Calculated properties

Compound & Space group & Theory & Volume-specific absorption cross-section σ$_{abs}$/V of a small sphere in H₂O (400–700 nm) [μm²/μm³] & Volume-specific absorption cross-section σ$_{abs}$/V of a small sphere in H₂O (700–1350 nm) [μm²/μm³] \\
\hline
La4N2S & C2/m & r²SCAN & 18 & 12 \\
CrCoNiGa & F-43m & r²SCAN & 12 & 3.5 \\
Pr2Zn5Pb & Cmcm & r²SCAN & 12 & 5.2 \\
Sn$_{5}$AsTe$_{4}$ & I4/mmm, #139 & r²SCAN+rVV10 & 8.3 & 1.4 \\
Y$_{3}$SiS$_{2}$ & Immm, #71 & r²SCAN & 16 & 15 \\
Ba2MgZn3Al4 & P-4m2 & r²SCAN & 16 & 7.1 \\
Sr2PdAuAs2 & P-6m2 & r²SCAN & 16 & 9.4 \\
Mg$_{5}$RhCu & Cmcm, #63 & r²SCAN & 19 & 4.0 \\